DFT results

trigonal Al4Fe3Mn2 (No. 164), (10-10) face, 14.1 Å film by LDA -> N(E) within ~0.2 eV of E_F 1.008 states/eV per atom, spin polarization ratio near the Fermi energy -15.93 %, maximum atom-resolved spin moment 3.136 μB
monoclinic Cd2Ba4As3P (No. 8) by HSE -> average distance d_avg from As to the 2 nearest atoms 2.764 Å, average distance d_avg from P to the 2 nearest atoms 2.686 Å
tetragonal AlZnPdRh (No. 99), (110) face, 10.7 Å film by HSE12s -> work function 4.74 eV
Zr4PtAg (P4/mmm), neutral Pt-on-Ag antisite, 24-atom cell, from the pure elements by r2SCAN+SOC -> defect formation enthalpy ΔH_f -1.83 eV
BaAgSn (P4/nmm), neutral Ba vacancy, 24-atom cell by GGA-PBEsol -> N(E) within ~0.4 eV of E_F 0.672 states/eV per atom
tetragonal Zn2Cu4Y (No. 139), (100) face, 6.4 Å film by r²SCAN -> work function 4.17 eV
tetragonal Al3CoRu2 (No. 123), neutral Al vacancy (8-fold site), 24-atom cell by rSCAN -> N(E) within ~0.4 eV of E_F 0.798 states/eV per atom
hexagonal ordered AgBr0.5I0.5 (No. 186), freestanding sheet, 1 layer by rev-vdW-DF2 (remark: doubtful) -> VBM depth below vacuum 6.21 eV
CoAuCu4Sn6 (P-3m1) by GGA-PBEsol (remark: without LO-TO splitting) -> ω_max(Γ) 249 cm^-1
Rb2PdBr2ClI (Amm2) by LAK -> alloy formation enthalpy from the Amm2 parent compounds Rb2PdCl3I and Rb2PdBr3I 1.699 meV per atom
SrAgAl3Ga3 (P4mm) by LDA (remark: doubtful: it includes the strain energy of another functional's geometry) -> formation enthalpy -0.27 eV atom⁻¹
tetragonal SnWV (No. 139) by GGA-PBEsol -> N(E) within ~0.2 eV of E_F 0.952 states/eV per atom, isotropic shear modulus μ (Hill approximation) 64.16 GPa, polycrystalline Young's modulus (Hill) 169.2 GPa, C11 237.7 GPa, C12 117.5 GPa, C13 115.4 GPa
tetragonal Ge3N4 (No. 141), Co substitutional on Ge (4-fold site), 1 in 12 by GGA-PBEsol (remark: doubtful) -> substitution energy 3.08 eV
tetragonal K2CsAsO4 (No. 121), (100) face, 6.4 Å film by r2SCAN+D3(BJ) -> surface energy 0.44 J/m^2
HfMoCN (P31m), Bi substituting for Mo (3-fold site), 1 in 9 by GGA-PBEsol -> N(E) within ~0.4 eV of E_F 0.326 states/eV per atom
tetragonal ordered Mg0.5Cd0.5S (No. 115), (100) face, 18.3 Å film by GGA-PBEsol -> conduction band minimum below the vacuum level 4.12 eV